Simulation summary

Compound  Symmetry  System  Method  Remark  γ_surf [J m-2]
zinc rhodium oxide spinel  -  (311)-oriented surface  r2SCAN meta-GGA  -  1.87
ordered In0.2Al0.8N  P21  (102)-oriented surface  r2SCAN+rVV10  -  2.34
TaSi2N4  P63/mmc  (0001) surface  r2SCAN meta-GGA  -  0.06
B4MgTi  Pmmm  (012)-oriented surface  r2SCAN meta-GGA  -  2.79
AsGa3S3  R3m  (10-14)-oriented surface  r2SCAN meta-GGA  -  0.54
NaMgN  R3m  (01-18) surface  r2SCAN+rVV10  may be polar  0.78
FeSbSe  P21/c  (010)-oriented surface, treated as non-magnetic  r2SCAN+rVV10  -  1.24
BaMnFeF7  P21/c  (111) surface  r2SCAN+U  -  0.52